DFT results

With r2SCAN + Landauer transport, we obtain for the fcc Rh(111) / 2 atomic planes of hcp Ti(0001) / fcc Rh(111) junction (listed from the bottom up, matched at 16:13:16 surface cells, strained by up to 1%, each crystal's close-packed rows turned from the last one's by 14° then 14°, the two leads twinned) (remark: this method missed its lab check on sharp joins of pure metals; an idealized interface; a lower structure may exist) an ASR (area-specific resistance) of 1.35 fΩ m², a mean electron reflection probability of 75.0 % and an areal Landauer conductance of 0.5548 ×10¹⁵ S/m².
With LAK + Landauer transport, we obtain for the Σ13 (510)[001] symmetric tilt grain boundary in bcc W (remark: the same calculation in r2SCAN missed its lab check) an ASR (area-specific resistance) of 0.863 fΩ m², a mean electron reflection probability of 40.1 % and an areal Landauer conductance of 0.4649 ×10¹⁵ S/m².
With PBEsol + Landauer transport, we obtain for the Σ9 (552)/(-1-12)[1-10] asymmetric tilt grain boundary in CsCl-type IrAl (remark: the same calculation in r2SCAN missed its lab check on pure metals' clean boundaries; may not be converged) an ASR (area-specific resistance) of 9.86 fΩ m², a mean electron reflection probability of 76.3 % and an areal Landauer conductance of 0.07736 ×10¹⁵ S/m².
Calculations on the Σ67 (337)[1-10] symmetric tilt grain boundary in rock-salt TiC with r2SCAN + Landauer transport (remark: this method missed its lab check on pure metals' clean boundaries) yield an ASR (area-specific resistance) of 26.3 fΩ m², a mean electron reflection probability of 89.6 % and an areal Landauer conductance of 0.03401 ×10¹⁵ S/m².
With PBEsol + Landauer transport, we obtain for the asymmetric 86° grain boundary (8 -9 1 5)/(4 -3 -1 -15) in hcp Ru (remark: the same calculation in r2SCAN missed its lab check) an ASR (area-specific resistance) of 0.816 fΩ m², a mean electron reflectivity seen from the (8 9̄ 1 5) grain of 54.2 %, a mean electron reflectivity seen from the (4 3̄ 1̄ 1̄5) grain of 60.1 % and an areal Landauer conductance of 0.7002 ×10¹⁵ S/m².
Calculations on the fcc Ir(111) / CsCl-type IrAl(110) junction (listed from the bottom up, matched at 15:8 surface cells, strained by up to 1.9%, close-packed rows parallel) with PBEsol+SOC + Landauer transport (remark: the same calculation in r2SCAN missed its lab check on sharp joins of pure metals; an idealized interface) yield an ASR (area-specific resistance) of 4.65 fΩ m², an average reflection probability R for electrons incident from the lower Ir side of 91.4 %, an average reflection probability of electrons arriving from the overlying IrAl of 51.2 % and an areal Landauer conductance of 0.1532 ×10¹⁵ S/m².
With r2SCAN + Landauer transport, we obtain for the Al-terminated θ-CuAl2(110) / about 10 Å of melt-quenched TiN / Al-terminated θ-CuAl2(110) junction (small samples, N = 3, lowest-energy one taken, film stack named from the bottom layer upward, close-packed directions parallel) (remark: this method missed its lab check on sharp joins of pure metals; a learned potential made the glass) an ASR (area-specific resistance) of 5.02 fΩ m², a mean electron reflection probability of 81.7 % and an areal Landauer conductance of 0.1626 ×10¹⁵ S/m².
With PBEsol + Landauer transport, we obtain for the Σ17 (334)[1-10] symmetric tilt grain boundary in bcc Mo (remark: the same calculation in r2SCAN missed its lab check) an ASR (area-specific resistance) of 0.701 fΩ m², a mean electron reflection probability of 46.7 % and an areal Landauer conductance of 0.6662 ×10¹⁵ S/m².
With r2SCAN + Landauer transport, we obtain for the Σ3 (110) twist grain boundary in bcc V (remark: this method missed its lab check; may be that of a magnetically ordered state, which other functionals don't give; its magnetic state is unsure; may not be converged) an ASR (area-specific resistance) of 1.99 fΩ m², a mean electron reflection probability of 60.6 % and an areal Landauer conductance of 0.3041 ×10¹⁵ S/m².
Calculations on the fcc Al(111) / 8 N atoms per nm² / fcc Al(111) junction (listed from the bottom up, close-packed rows parallel, the two leads aligned) with LAK + Landauer transport (remark: the same calculation in r2SCAN missed its lab check on sharp joins of pure metals; an idealized interface) yield an ASR (area-specific resistance) of 0.922 fΩ m², a mean electron reflection probability of 55.9 % and an areal Landauer conductance of 0.6059 ×10¹⁵ S/m².
Calculations on the Σ3 (110) twist grain boundary in fcc Cu with PBEsol + Landauer transport (remark: the same calculation in r2SCAN missed its lab check; a lower structure may exist) yield an ASR (area-specific resistance) of 0.118 fΩ m², a mean electron reflection probability of 12.2 % and an areal Landauer conductance of 1.032 ×10¹⁵ S/m².
Calculations on the junction with 3.4 C atoms per nm² sandwiched between (001)-oriented C54 TiSi₂ electrodes (bottom layer first, close-packed atomic rows parallel, lattice parameters ordered a < b < c) with LAK + Landauer transport (remark: the same calculation in r2SCAN missed its lab check on sharp joins of pure metals; an idealized interface) yield an ASR (area-specific resistance) of 1.39 fΩ m², a mean electron reflection probability of 43.0 % and an areal Landauer conductance of 0.3093 ×10¹⁵ S/m².
Calculations on the bcc Mo(110) / 4 atomic planes of hcp Ti(0001) / fcc Cu(111) junction (written from the bottom layer up, lattice-matched with 10:9:12 surface cells, strains up to 1.9%, close-packed rows misoriented by 0° at the lower interface and 29° at the upper) with LAK + Landauer transport (remark: the same calculation in r2SCAN missed its lab check on sharp joins of pure metals; an idealized interface) yield an ASR (area-specific resistance) of 5.79 fΩ m², an average reflection probability R for electrons incident from the lower Mo side of 86.8 %, a mean reflection coefficient for electrons arriving from the top Cu layer of 86.6 % and an areal Landauer conductance of 0.1496 ×10¹⁵ S/m².
With LAK + Landauer transport, we obtain for the Σ5 (001) twist grain boundary in bcc Nb (remark: the same calculation in r2SCAN missed its lab check) an ASR (area-specific resistance) of 0.721 fΩ m², a mean electron reflection probability of 57.9 % and an areal Landauer conductance of 0.8028 ×10¹⁵ S/m².
With PBEsol + Landauer transport, we obtain for the (213̄3) twin grain boundary in WC-structured MoP (remark: the same calculation in r2SCAN missed its lab check on pure metals' clean boundaries) an ASR (area-specific resistance) of 2.10 fΩ m², a mean electron reflection probability of 59.9 % and an areal Landauer conductance of 0.2857 ×10¹⁵ S/m².
With LAK + Landauer transport, we obtain for the planar fault in NiAl (CsCl prototype, starting configuration 1/2[1 1̄ 1](1 1 0) APB, resulting shift ≈ [0.7 -0.7 0.5]) (remark: the same calculation in r2SCAN missed its lab check on pure metals' clean boundaries; it slid to another displacement vector as it relaxed) an ASR (area-specific resistance) of 0.407 fΩ m², a mean electron reflection probability of 29.5 % and an areal Landauer conductance of 0.7245 ×10¹⁵ S/m².
With r2SCAN + Landauer transport, we obtain for the Σ5 (430)/(100)[001] asymmetric tilt grain boundary in fcc Ag (remark: this method missed its lab check) an ASR (area-specific resistance) of 0.209 fΩ m², a mean electron reflectivity seen from the (430) grain of 17.8 %, a mean electron reflectivity seen from the (100) grain of 13.3 % and an areal Landauer conductance of 0.7424 ×10¹⁵ S/m².
Calculations on the bcc Mo(110) / fcc Ir(111) junction (the lowest in energy of 3 small samples, listed from the bottom up, matched at 14:15 surface cells, strained by up to 1.1%, each crystal's close-packed rows turned from the last one's by 11°, with about 25% of the atoms exchanged at random between the two interfacial planes) with PBEsol+SOC + Landauer transport (remark: the same calculation in r2SCAN missed its lab check on sharp joins of pure metals; the mixing is imposed, and needn't be stable) yield an ASR (area-specific resistance) of 0.961 fΩ m², an average reflection probability R for electrons incident from the lower Mo side of 49.2 %, a mean reflection coefficient for electrons arriving from the top Ir layer of 66.6 % and an areal Landauer conductance of 0.6021 ×10¹⁵ S/m².
With LAK + Landauer transport, we obtain for the Mo-terminated A15 Mo3Si(001) / 7 atomic planes of N-terminated rock-salt TiN(111) / Mo-terminated A15 Mo3Si(001) junction (listed bottom to top, 3:10:3 surface-cell match, strain ≤ 3.9%, close-packed rows parallel) (remark: the same calculation in r2SCAN missed its lab check on sharp joins of pure metals; an idealized interface; may not be converged; a lower structure may exist) an ASR (area-specific resistance) of 3.74 fΩ m², a mean electron reflection probability of 75.6 % and an areal Landauer conductance of 0.2020 ×10¹⁵ S/m².
Calculations on the hcp Ru(0001) / C49 HfSi2(001) junction (listed bottom to top, common cell with 17:4 surface unit cells, peak strain 1.8%, successive crystals' close-packed directions rotated 11°) with PBEsol + Landauer transport (remark: the same calculation in r2SCAN missed its lab check on sharp joins of pure metals; an idealized interface; may not be converged) yield an ASR (area-specific resistance) of 3.34 fΩ m², an average reflection probability R for electrons incident from the lower Ru side of 87.7 %, an average reflection probability of electrons arriving from the overlying HfSi₂ of 50.8 % and an areal Landauer conductance of 0.2073 ×10¹⁵ S/m².
With r2SCAN + Landauer transport, we obtain for the Σ77 (8-23)[11-2] symmetric tilt grain boundary in fcc Ir (remark: this method missed its lab check) an ASR (area-specific resistance) of 0.433 fΩ m², a mean electron reflection probability of 46.9 % and an areal Landauer conductance of 1.082 ×10¹⁵ S/m².
Calculations on the bcc-Mo(110)/fcc-Cu(111) interface at an interfacial Cl coverage of 7.8 atoms nm⁻² (listed bottom to top, common cell with 11:14 surface unit cells, peak strain 1.7%, successive crystals' close-packed directions rotated 4°) with r2SCAN + Landauer transport (remark: this method missed its lab check on sharp joins of pure metals; an idealized interface) yield an ASR (area-specific resistance) of 2.02 fΩ m², an average reflection probability R for electrons incident from the lower Mo side of 70.1 %, a mean reflection coefficient for electrons arriving from the top Cu layer of 69.2 % and an areal Landauer conductance of 0.3441 ×10¹⁵ S/m².
With PBEsol + Landauer transport, we obtain for the bcc W(110) / Si-terminated fluorite NiSi2(111) junction (listed from the bottom up, matched at 15:8 surface cells, strained by up to 2%, each crystal's close-packed rows turned from the last one's by 5°) (remark: the same calculation in r2SCAN missed its lab check on sharp joins of pure metals; an idealized interface) an ASR (area-specific resistance) of 2.48 fΩ m², an average reflection probability R for electrons incident from the lower W side of 72.0 %, an average reflection probability of electrons arriving from the overlying NiSi₂ of 55.7 % and an areal Landauer conductance of 0.2577 ×10¹⁵ S/m².
Calculations on the Mo2N (fcc metal with ordered N in half of its octahedral holes)(001) / bcc W(110) junction (listed bottom to top, common cell with 3:8 surface unit cells, peak strain 2.7%, successive crystals' close-packed directions rotated 8°) with r2SCAN + Landauer transport (remark: this method missed its lab check on sharp joins of pure metals; an idealized interface; may not be converged; it has moments that may be an artifact) yield an ASR (area-specific resistance) of 2.44 fΩ m², an average electron backscattering probability at the interface for incidence from the lower Mo₂N of 66.4 %, a mean reflection coefficient for electrons arriving from the top W layer of 67.1 % and an areal Landauer conductance of 0.2731 ×10¹⁵ S/m².
Calculations on the asymmetric (0 0 1̄)/(0 2 3̄) GB with 42° misorientation in FeB-type TiSi with r2SCAN + Landauer transport (remark: this method missed its lab check on pure metals' clean boundaries; sensitive to the cell, as the crystal has few channels; may not be converged) yield an ASR (area-specific resistance) of 8.18 fΩ m², a mean electron reflectivity seen from the (0 0 1̄) grain of 64.9 %, a mean electron reflectivity seen from the (0 2 3̄) grain of 66.7 % and an areal Landauer conductance of 0.08038 ×10¹⁵ S/m².
With r2SCAN + Landauer transport, we obtain for the bcc Mo(110) / 3 atomic planes of N-terminated rock-salt TiN(111) / fcc Cu(111) junction (written from the bottom layer up, lattice-matched with 10:9:12 surface cells, strains up to 1.9%, close-packed rows misoriented by 0° at the lower interface and 29° at the upper) (remark: this method missed its lab check on sharp joins of pure metals; an idealized interface) an ASR (area-specific resistance) of 7.37 fΩ m², an average reflection probability R for electrons incident from the lower Mo side of 89.6 %, a mean reflection coefficient for electrons arriving from the top Cu layer of 89.1 % and an areal Landauer conductance of 0.1212 ×10¹⁵ S/m².
With PBEsol + Landauer transport, we obtain for the fcc Cu(111) / L12 Al3Zr(111) junction (listed bottom to top, common cell with 16:3 surface unit cells, peak strain 0.5%, successive crystals' close-packed directions rotated 30°) (remark: the same calculation in r2SCAN missed its lab check on sharp joins of pure metals; an idealized interface) an ASR (area-specific resistance) of 1.34 fΩ m², an average reflection probability R for electrons incident from the lower Cu side of 62.8 %, an average reflection probability of electrons arriving from the overlying Al₃Zr of 47.9 % and an areal Landauer conductance of 0.4128 ×10¹⁵ S/m².
Calculations on the C11b MoSi2(110) / 7.1 S atoms per nm² / C11b MoSi2(110) junction (listed from the bottom up, close-packed rows parallel) with PBEsol + Landauer transport (remark: the same calculation in r2SCAN missed its lab check on sharp joins of pure metals; an idealized interface; sensitive to the cell, as the crystal has few channels) yield an ASR (area-specific resistance) of 9.13 fΩ m², a mean electron reflection probability of 52.6 % and an areal Landauer conductance of 0.05754 ×10¹⁵ S/m².
Calculations on a pair of C40-TaSi₂(0001) leads joined through 3.4 × 10¹⁴ atoms cm⁻² of oxygen (sequence from the lowest layer up, close-packed atomic rows parallel to each other) with PBEsol + Landauer transport (remark: the same calculation in r2SCAN missed its lab check on sharp joins of pure metals; an idealized interface) yield an ASR (area-specific resistance) of 2.27 fΩ m², a mean electron reflection probability of 44.1 % and an areal Landauer conductance of 0.1941 ×10¹⁵ S/m².
With r2SCAN + Landauer transport, we obtain for the (41-51) twin boundary in WC-type WC (remark: this method missed its lab check on pure metals' clean boundaries) an ASR (area-specific resistance) of 15.0 fΩ m², a mean electron reflection probability of 80.2 % and an areal Landauer conductance of 0.05356 ×10¹⁵ S/m².
With LAK + Landauer transport, we obtain for the Rh/TaN/Rh trilayer of fcc Rh(111) and Ta-terminated rock-salt TaN(111), 11 atomic planes thick (bottom layer first, near-coincidence cell with 4, 3 and 4 surface unit cells, strain no more than 0.1%, twist angles between neighbouring crystals' close-packed directions θ1 = 30°, θ2 = 30°, leads mutually twinned) (remark: the same calculation in r2SCAN missed its lab check on sharp joins of pure metals; an idealized interface; a lower structure may exist) an ASR (area-specific resistance) of 1.85 fΩ m², a mean electron reflection probability of 80.5 % and an areal Landauer conductance of 0.4343 ×10¹⁵ S/m².
With PBEsol + Landauer transport, we obtain for the bcc W(110) / 4 atomic planes of bcc Ta(110) / fcc Cu(111) junction (written from the bottom layer up, lattice-matched with 7:7:9 surface cells, strains up to 3.8%, close-packed rows misoriented by 0° at the lower interface and 6° at the upper) (remark: the same calculation in r2SCAN missed its lab check on sharp joins of pure metals; an idealized interface) an ASR (area-specific resistance) of 3.30 fΩ m², an average reflection probability R for electrons incident from the lower W side of 73.4 %, a mean reflection coefficient for electrons arriving from the top Cu layer of 79.2 % and an areal Landauer conductance of 0.2315 ×10¹⁵ S/m².